When the TiN gate on 1.8 nm of HfO2 over 0.75 nm of interfacial SiO2 is calculated with LDA, the transistor threshold voltage V_TH is -0.403 V, the channel sheet charge density is 17.4 10¹²/cm², the effective metal work function is 3.80 eV and the interfacial work of separation is 3.40 J/m2. We ran LDA on the HfN/HfO2/SiO2 interface model with HfO2 and SiO2 thicknesses of 1.8 and 0.5 nm, 1 Sr in its cap plane and 3 N in its oxygen plane and found that its transistor threshold voltage V_TH is 0.723 V, its log₁₀ of the leakage current density through the gate stack is -5.54 A/cm², its effective metal work function is 4.92 eV and its interfacial work of separation is 7.07 J/m2. We ran r²SCAN on TiC/HfO2/SiO2 MOS structure (t_HfO2 = 2.1 nm, t_SiO2 = 0.7 nm) containing 3 oxygen-plane and 4 contact-plane vacancies plus 4 second-plane N and found that its transistor threshold voltage V_TH is -0.274 V, its log₁₀ of the leakage current density through the gate stack is -2.63 A/cm² and its effective metal work function is 3.94 eV. When the TaC electrode on a bilayer dielectric of 1.4-nm-thick HfO2 and 0.5-nm-thick SiO2 with 3 nitrogen atom(s) in the oxygen plane and 3 ruthenium atom(s) in the contact plane is calculated with PBE, the transistor threshold voltage V_TH is 0.293 V, the log₁₀ of the leakage current density through the gate stack is -0.803 A/cm², the effective metal work function is 4.48 eV and the interfacial work of separation is 5.46 J/m2. When the WC/2.8 nm HfO2/0.4 nm SiO2 gate stack with a capping plane containing 3 Zr is calculated with LDA, the transistor threshold voltage V_TH is 0.143 V, the log₁₀ of the leakage current density through the gate stack is -5.91 A/cm², the effective metal work function is 4.35 eV and the interfacial work of separation is 2.52 J/m2.